DFT results

Compound & Symmetry & Case & Functional & Mean nearest-neighbour (NN) spacing [Å] & Shortest Ni–neighbor distance in the first coordination shell [Å] & Largest Ni–ligand distance in the first coordination shell [Å] \\
\hline
Sc4Co2NiZn & R-3m & +4.5% uniaxial strain along [1-100], other dimensions held & DFT-r2SCAN & 2.695 & 2.680 & 2.834 \\